Simulation summary

Task: estimate the GGA-PBEsol result for HfNb3N4 (Pmm2) ((010) plane strained biaxially by -0.75%).
Answer: d_max from N to its first coordination shell 2.219 Å and strain along the (010) plane normal 0.422 %